Computed values

[r²SCAN shifted to the HSE06 gap] K2TiF6 [P-3m1]: energy at which direct absorption first reaches 1 per micrometre = 7.18 eV, computed absorption onset relative to the band gap = 0.03 eV, energy at which direct absorption first reaches 10 per micrometre = 7.26 eV, 589 nm absorption coefficient due to k-conserving transitions = 0.00 per μm, ideal solar conversion efficiency of a 0.5 micron thick PV cell without phonon-assisted absorption = 0.0 %